Calculations on CoNbTe₂ in P3m1, trigonal with r2SCAN+rVV10 yield an E above hull of 0.0 meV/atom, a cohesive energy of 4.64 eV atom⁻¹, a density of 7.13 g/cc and an E_form (SOC) of -0.444 eV atom⁻¹.
Calculations on Ge₂OF₂ in C2/m, monoclinic with r2SCAN+rVV10 yield a formation energy of -1.83 eV atom⁻¹.
Calculations on Fe₂NiB₂ in P4/mbm, tetragonal with DFT (r2SCAN) yield a first-neighbor distance r(B–B) of 1.79 Å, a minimum nickel–boron bond distance d_min of 2.15 Å and a minimum iron–boron bond distance d_min of 2.17 Å.
Calculations on Sr₂Pt₃AuGa₄ in P-4m2, tetragonal with DFT (r2SCAN) yield an average volume per atom of 20.2 Å3/atom.